Computed values

Q: What does r²SCAN give for CuAl3O6 [R3, no. 146]?
A: The max. atomic moment is 1.03 μ_B, the volume magnetization μ0M is 0.27 T and the energy by which FM order is favored over the best competing order is 3 meV per magnetic atom.

Task: estimate the r2SCAN+rVV10 result for Fe3TaSe5 [P21, no. 4].
Answer: max. atomic moment 3.12 μ_B, volume magnetization μ0M 0.00 T and energy by which FM order is favored over the best competing order -179 meV per magnetic atom

Q: What does r2SCAN+rVV10 give for Mn2Sc2S5 [R3m, no. 160]?
A: The max. atomic moment is 4.20 μ_B, the volume magnetization μ0M is 0.00 T and the energy by which FM order is favored over the best competing order is -146 meV per magnetic atom.

Q: What does r²SCAN give for SrV2O4Se2 [P-1] (remark: the magnetic order is undecided)?
A: The max. atomic moment is 1.13 μ_B, the volume magnetization μ0M is 0.10 T, the Fermi-level spin polarization magnitude is 46 % and the energy by which FM order is favored over the best competing order is 0.0 meV per magnetic atom.

Q: What does PBE0 give for Ba2Tc3O8 [Cmmm, no. 65]?
A: The max. atomic moment is 1.57 μ_B and the volume magnetization μ0M is 0.00 T.

Task: estimate the r²SCAN result for ErMnRu2B4 [P-6m2, no. 187] (remark: 4f moments left out).
Answer: max. atomic moment 4.22 μ_B, volume magnetization μ0M 0.00 T, Fermi-level spin polarization magnitude 0.00 % and energy by which FM order is favored over the best competing order -17 meV per magnetic atom

Q: What does r²SCAN give for KFe3 [R-3m, no. 166]?
A: The max. atomic moment is 2.96 μ_B, the volume magnetization μ0M is 0.00 T, the Fermi-level spin polarization magnitude is 0.00 % and the energy by which FM order is favored over the best competing order is -4 meV per magnetic atom.

Q: What does r2SCAN+U give for MgCoPdO3 [P3m1, no. 156] (remark: the magnetic order is undecided)?
A: The max. atomic moment is 2.40 μ_B, the volume magnetization μ0M is 0.00 T and the Fermi-level spin polarization magnitude is 0.00 %.